[TASK] missing O atom near the interface of amorphous SiO2 with amorphous InGaZnO4, atomistic model 2, at a depth of 3.2 Å in amorphous InGaZnO4 from interface 1 (remark: one site in one model; one charge is only metastable; the glass itself may hold the carrier; the defect moves or rebonds away from this site; a lower state of another sort isn't counted; an unsure charge correction; a lower structure may be missing; the same calculation in HSE06 missed its lab check): trap energy E_T − E_V for the +2/+1 transition, with respect to the a-InGaZnO4 valence band = 3.06 eV
[DFT-HSE06] Ga vacancy containing 2 extra H near the interface of an amorphous Al2O3 film on amorphous InGaZnO4, at a depth of 2.2 Å in amorphous InGaZnO4 from interface 1 (remark: one site in one model; a metastable level; the glass itself may hold the carrier; the passivant doesn't stay bonded at the defect; includes a wider rearrangement of the stack; an unsure charge correction; a broken-symmetry spin state; this method missed its lab check): trap energy E_T − E_V for the +5/+4 transition, with respect to the a-InGaZnO4 valence band = 2.53 eV
[TASK] substitutional W on an Ga site near the amorphous HfO2/amorphous InGaZnO4 interface, at a depth of 2.8 Å in amorphous InGaZnO4 from interface 1 (remark: one site in one model; a metastable level in HSE06; the glass itself may hold the carrier; a lower state of another sort isn't counted): trap energy E_T − E_V for the +3/+2 transition, with respect to the a-InGaZnO4 valence band = 2.16 eV